- Ba3Sc4O9 in R-3: SOGGA (remark: doubtful: the cell's symmetry or starting geometry may have kept it from a lower structure) mean high-frequency relative permittivity 4.796